Calculated properties

We ran r2SCAN+D3(BJ)+SOC on Cu substituting for Pd in pyrite-type PdN2 (Pa-3) (1 in 16) (remark: doubtful) and found that its substitutional energy is 0.31 eV.

We ran r2SCAN+SOC on scandium-site indium (In_{Sc}) in ScTe2 (C2/m, no. 12) (1 in 10) (remark: doubtful: it includes the strain energy of another functional's geometry) and found that its substitutional energy is 3.15 eV.

We ran LDA on oxygen-site bromine (Br_{O}) (4-fold site) in Zn3V2O8 (Cmce, no. 64) (1 in 16) (remark: doubtful: it includes the strain energy of another functional's geometry) and found that its substitutional energy is 3.78 eV.

When magnesium-site copper (Cu_{Mg}) in MgZrRuRh (P4mm, no. 99) (1 in 8) is calculated with r²SCAN, the substitutional energy is 1.26 eV.

We ran HSE06 on Pb substituting for Tl (6-fold site) in Cs2Tl3Br5 (C2/m) (1 in 9) (remark: doubtful: it includes the strain energy of another functional's geometry) and found that its substitutional energy is 1.86 eV.

When copper-site tin (Sn_{Cu}) in Cu2Al3 (P-3m1, no. 164) (1 in 12) is calculated with SCAN (remark: doubtful: it includes the strain energy of another functional's geometry), the substitutional energy is 3.13 eV.

We ran vdW-DF-cx on tin-site gallium (Ga_{Sn}) in SiSn (F-43m, no. 216) (1 in 16) (remark: doubtful: it includes the strain energy of another functional's geometry) and found that its substitutional energy is -0.07 eV.

We ran PBEsol on cobalt-site gallium (Ga_{Co}) (site 1 of 3) in FeCo3B4 (Pm, no. 6) (1 in 12) and found that its substitutional energy is 2.02 eV.